Calculated properties

[hybrid DFT (HSE06)] diamond cubic silicon (Fd-3m), point defect Co_i, charge +1, spin 1, about Td symmetry, nucleus: Si with 4 Si at 2.36 to 2.39 Å and 1 Co at 2.74 Å, 2.74 Å from the atom with the most spin, mean of 6 alike (remark: the isotropic part lacks core polarization): ²⁹Si isotropic hyperfine coupling constant = -7.59 MHz, ²⁹Si dipolar hyperfine coupling T (A∥ = a_iso + 2T) = -0.70 MHz
[DD-PBE0 on HSE06 geometries] 3C-SiC (F-43m), N on C's site next to a vacancy of C, 3C polytype, charge 0, spin 1/2, about Cs symmetry, nucleus: Si with 2 C at 2.01 to 2.02 Å and 3 Si at 2.37 to 2.64 Å, 2.63 Å from the atom with the most spin (remark: the isotropic part lacks core polarization): ²⁹Si isotropic hyperfine coupling constant = 77.6 MHz, ²⁹Si dipolar hyperfine coupling T (A∥ = a_iso + 2T) = -7.52 MHz